Computed values

O interstitial near the m-HfO2(001)/a-SiO2 interface, 0.3 Å into the monoclinic HfO2 from interface 2, bonded to 2 Si at charge +2, bonded to 2 Si at charge -2; HISS (remark: one site in one model; a metastable level in HSE06; the defect moves or rebonds away from this site; the same calculation in HSE06 missed its lab check); E(0/-1) − E_v, m-HfO2 3.32 eV; E(-1/-2) − E_v, m-HfO2 2.80 eV